Simulation summary

We ran DFT-PBEsol on WMnFeAl [F-43m, no. 216] (+2% biaxial strain in (001), no Poisson relaxation) and found that its density of states within about 0.2 eV of the Fermi level is 0.267 states/eV per atom, its mean Fermi velocity is 2.136 10⁵ m/s, its energy relative to the unstrained cell is 18.12 meV/atom and its mean in-plane stress, positive in tension is 11.36 GPa.
We ran DFT-HSE06 on Cd2HgZnSe4 [R3m, no. 160] (remark: doubtful: it includes the strain energy of another functional's geometry) and found that its energy of formation is -0.7 eV/atom.
When AuAlS2 [I-42d, no. 122] is calculated with DFT-PBEsol, the mean electron mass is 0.14 m_e.
We ran PBEsol+SOC on CoNi2Fe3 [C2/m, no. 12] and found that its density of states within about 0.4 eV of the Fermi level is 1.142 states/eV per atom, its largest spin moment on one atom is 2.520 μB and its largest orbital moment on one atom, in size is 0.062 μB.
When ScBiO4 [Cmmm, no. 65] is calculated with DFT-PBEsol (remark: doubtful: the gap is so narrow that the bands may be inverted), the mean electron mass is 0.21 m_e.
We ran DFT-HSE06 on Al2PAs [P-4m2, no. 115] ((110) in-plane biaxial strain of -3%) and found that its computed band gap is 1.9 eV.
We ran AM05 on SrCaAgAs [F-43m, no. 216] and found that its bulk modulus is 43 GPa.
When TaNbV3 [Cm, no. 8] (pressurized to 3 GPa) is calculated with DFT-HSE06, the density of states within about 0.2 eV of the Fermi level is 0.920 states/eV per atom.